Computed values

compound, case, method, remark, energy of the heaped or upright form less the flat-lying form [eV]
Rh_6/1T-PtSe₂ (monolayer), no reaction with the surface, rev-vdW-DF2, the same calculation in r2SCAN+rVV10 missed its lab check; rests on an intact structure that is metastable against reacting with the surface; the flat form isn't level, -0.72